Nd2AuP3 (Pnma, #62) by r2SCAN meta-GGA (remark: metallic, and in good metals electrons carry most of the heat) => Pugh's ratio B/G 1.93, longitudinal sound velocity 4.29 km s⁻¹, shear wave velocity 2.38 km s⁻¹, mean sound velocity v_m 2.65 km s⁻¹, θ_D 281 K, glass limit of κ_lat 0.64 W/(m K)
CuInZrTe3 (P21/m, #11) by r2SCAN+rVV10 => Pugh's ratio B/G 2.62, longitudinal sound velocity 2.80 km s⁻¹, shear wave velocity 1.41 km s⁻¹, mean sound velocity v_m 1.58 km s⁻¹, θ_D 154 K, glass limit of κ_lat 0.34 W/(m K)
Ba9Y2Si6O24 (R-3) by r2SCAN meta-GGA => Pugh's ratio B/G 1.68, longitudinal sound velocity 5.34 km s⁻¹, shear wave velocity 3.08 km s⁻¹, mean sound velocity v_m 3.41 km s⁻¹, θ_D 405 K, glass limit of κ_lat 1.0 W/(m K)
V2MnCo3Ga2 (Pn-3m, #224) by r2SCAN meta-GGA (remark: metallic, and in good metals electrons carry most of the heat) => Pugh's ratio B/G 1.65, longitudinal sound velocity 6.22 km s⁻¹, shear wave velocity 3.60 km s⁻¹, mean sound velocity v_m 3.99 km s⁻¹, θ_D 521 K, glass limit of κ_lat 1.4 W/(m K)
Mg3Ru5P4 (Pm, #6) by r2SCAN meta-GGA (remark: metallic, and in good metals electrons carry most of the heat) => Pugh's ratio B/G 2.38, longitudinal sound velocity 6.27 km s⁻¹, shear wave velocity 3.25 km s⁻¹, mean sound velocity v_m 3.64 km s⁻¹, θ_D 448 K, glass limit of κ_lat 1.2 W/(m K)
NiAl2S4 (P4122, #91) by r2SCAN meta-GGA => Pugh's ratio B/G 1.86, longitudinal sound velocity 7.27 km s⁻¹, shear wave velocity 4.06 km s⁻¹, mean sound velocity v_m 4.52 km s⁻¹, θ_D 519 K, glass limit of κ_lat 1.3 W/(m K)
Sc2Pt2Zn3 (C2/m, #12) by r2SCAN meta-GGA (remark: metallic, and in good metals electrons carry most of the heat) => Pugh's ratio B/G 2.85, longitudinal sound velocity 4.30 km s⁻¹, shear wave velocity 2.10 km s⁻¹, mean sound velocity v_m 2.36 km s⁻¹, θ_D 274 K, glass limit of κ_lat 0.72 W/(m K)
Pt2HfAl (P63/mmc) by r2SCAN meta-GGA (remark: metallic, and in good metals electrons carry most of the heat) => Pugh's ratio B/G 2.50, longitudinal sound velocity 4.58 km s⁻¹, shear wave velocity 2.34 km s⁻¹, mean sound velocity v_m 2.62 km s⁻¹, θ_D 304 K, glass limit of κ_lat 0.78 W/(m K)
AgZn3F8 (Cm, #8) by r2SCAN meta-GGA => Pugh's ratio B/G 2.49, longitudinal sound velocity 3.82 km s⁻¹, shear wave velocity 1.96 km s⁻¹, mean sound velocity v_m 2.19 km s⁻¹, θ_D 275 K, glass limit of κ_lat 0.77 W/(m K)
Ti6IrBi2 (P-62m, #189) by r2SCAN meta-GGA (remark: metallic, and in good metals electrons carry most of the heat) => Pugh's ratio B/G 2.32, longitudinal sound velocity 4.42 km s⁻¹, shear wave velocity 2.31 km s⁻¹, mean sound velocity v_m 2.59 km s⁻¹, θ_D 289 K, glass limit of κ_lat 0.71 W/(m K)
Ca5Ge2Si (I4/mcm, #140) by r2SCAN meta-GGA (remark: metallic, and in good metals electrons carry most of the heat) => Pugh's ratio B/G 1.38, longitudinal sound velocity 5.40 km s⁻¹, shear wave velocity 3.28 km s⁻¹, mean sound velocity v_m 3.62 km s⁻¹, θ_D 359 K, glass limit of κ_lat 0.73 W/(m K)
Li2CdSn (F-43m, #216) by r2SCAN meta-GGA (remark: metallic, and in good metals electrons carry most of the heat) => Pugh's ratio B/G 1.56, longitudinal sound velocity 3.89 km s⁻¹, shear wave velocity 2.29 km s⁻¹, mean sound velocity v_m 2.54 km s⁻¹, θ_D 281 K, glass limit of κ_lat 0.65 W/(m K)
Sc2Cu3Si (P63/mmc, #194) by r2SCAN meta-GGA (remark: metallic, and in good metals electrons carry most of the heat) => Pugh's ratio B/G 1.65, longitudinal sound velocity 6.24 km s⁻¹, shear wave velocity 3.61 km s⁻¹, mean sound velocity v_m 4.00 km s⁻¹, θ_D 487 K, glass limit of κ_lat 1.2 W/(m K)
CH5FO4PSc (P212121, #19) by r2SCAN+rVV10 => Pugh's ratio B/G 0.86, longitudinal sound velocity 5.15 km s⁻¹, shear wave velocity 3.48 km s⁻¹, mean sound velocity v_m 3.79 km s⁻¹, θ_D 527 K, glass limit of κ_lat 1.5 W/(m K)
Rb2Al2O(PO4)2 (P-1, #2) by r2SCAN meta-GGA => Pugh's ratio B/G 1.48, longitudinal sound velocity 4.28 km s⁻¹, shear wave velocity 2.55 km s⁻¹, mean sound velocity v_m 2.83 km s⁻¹, θ_D 338 K, glass limit of κ_lat 0.84 W/(m K)
SrV2O5 (Pmmn, #59) by r2SCAN+U => Pugh's ratio B/G 1.55, longitudinal sound velocity 5.60 km s⁻¹, shear wave velocity 3.30 km s⁻¹, mean sound velocity v_m 3.65 km s⁻¹, θ_D 459 K, glass limit of κ_lat 1.2 W/(m K)
LaYMo2Si2C (Cm, #8) by r2SCAN meta-GGA (remark: metallic, and in good metals electrons carry most of the heat) => Pugh's ratio B/G 1.94, longitudinal sound velocity 5.97 km s⁻¹, shear wave velocity 3.30 km s⁻¹, mean sound velocity v_m 3.67 km s⁻¹, θ_D 413 K, glass limit of κ_lat 1.0 W/(m K)
Sc5Pd4Sn (P4/mmm) by r2SCAN meta-GGA (remark: metallic, and in good metals electrons carry most of the heat) => Pugh's ratio B/G 3.07, longitudinal sound velocity 4.75 km s⁻¹, shear wave velocity 2.27 km s⁻¹, mean sound velocity v_m 2.55 km s⁻¹, θ_D 285 K, glass limit of κ_lat 0.73 W/(m K)
Ba4Gd2Cd3S10 (Cmc21) by r2SCAN+rVV10 => Pugh's ratio B/G 2.11, longitudinal sound velocity 4.08 km s⁻¹, shear wave velocity 2.20 km s⁻¹, mean sound velocity v_m 2.46 km s⁻¹, θ_D 246 K, glass limit of κ_lat 0.53 W/(m K)
AgPF6 (Fm-3m) by r2SCAN meta-GGA => Pugh's ratio B/G 6.19, longitudinal sound velocity 3.48 km s⁻¹, shear wave velocity 1.27 km s⁻¹, mean sound velocity v_m 1.44 km s⁻¹, θ_D 167 K, glass limit of κ_lat 0.51 W/(m K)
Ba3ZnRuIrO9 (P-3m1, #164) by r2SCAN meta-GGA => Pugh's ratio B/G 2.41, longitudinal sound velocity 5.01 km s⁻¹, shear wave velocity 2.59 km s⁻¹, mean sound velocity v_m 2.90 km s⁻¹, θ_D 360 K, glass limit of κ_lat 0.99 W/(m K)
La6C2O3N (C2/m, #12) by r2SCAN meta-GGA (remark: metallic, and in good metals electrons carry most of the heat) => Pugh's ratio B/G 1.87, longitudinal sound velocity 5.45 km s⁻¹, shear wave velocity 3.05 km s⁻¹, mean sound velocity v_m 3.39 km s⁻¹, θ_D 380 K, glass limit of κ_lat 0.91 W/(m K)
Ba2SiTe2Se2 (P21/m, #11) by r2SCAN+rVV10 => Pugh's ratio B/G 1.94, longitudinal sound velocity 3.17 km s⁻¹, shear wave velocity 1.75 km s⁻¹, mean sound velocity v_m 1.95 km s⁻¹, θ_D 181 K, glass limit of κ_lat 0.36 W/(m K)
GaAl (C2/m) by r2SCAN meta-GGA (remark: metallic, and in good metals electrons carry most of the heat) => Pugh's ratio B/G 5.99, longitudinal sound velocity 4.30 km s⁻¹, shear wave velocity 1.59 km s⁻¹, mean sound velocity v_m 1.81 km s⁻¹, θ_D 211 K, glass limit of κ_lat 0.64 W/(m K)